RbTl₂F₃ (Pmc2₁, No. 26) / HSE06 / calculated monolayer energy gap: 4.00 eV
Al₄GeO₈ (C2/m, No. 12), (001) slab, outermost layer O, subsurface Al, from the bulk band edges / HSE06 / electron affinity: 3.29 eV
ferroelectric orthorhombic hafnium(IV) oxide, Sr_Hf-Hᵢ complex / PBE0 (remark: the host may rearrange around Sr_Hf–H_i(+2); the host may rearrange around Sr_Hf(+1)) / binding energy of the complex (positive means attraction) for Sr_Hf¹⁺ + Hᵢ¹⁺ -> (Sr_Hf–Hᵢ)²⁺: 0.11 eV
Zr2Si0.5Rh0.5 (I4/mcm), random alloy / r²SCAN / ΔH_f: -0.68 eV/atom
AlMoO3 (P21/m), neutral O vacancy, site 2e at 0.26 0.25 0.39, O-rich / r2SCAN+U / change in net magnetisation: 0.0 Bohr magnetons
chalcopyrite CuGaS2 (I-42d), Co on Cu's site / DD-RSH-CAM / transition level ε(1+/0) measured from the VBM: 2.56 eV / transition level ε(1+/0) measured down from the CBM: 0.21 eV
iridarsenite (iridium diarsenide), (001) slab, outermost layer As, subsurface As and Ir, from the bulk band edges / r²SCAN / valence band maximum below the vacuum level: 5.28 eV
Sr₂MgBiSb (Cmc2₁, No. 36), O_Bi center, under the most favorable growth conditions for the defect / r2SCAN+rVV10 with HSE06 band edges / charge-state +1 formation energy (E_F at the VB maximum): 1.61 eV / charge-state 0 formation energy (E_F at the VB maximum): 2.40 eV / charge-state -1 formation energy (E_F at the VB maximum): 3.57 eV / charge-state -2 formation energy (E_F at the VB maximum): 4.83 eV / charge-state -3 formation energy (E_F at the VB maximum): 6.51 eV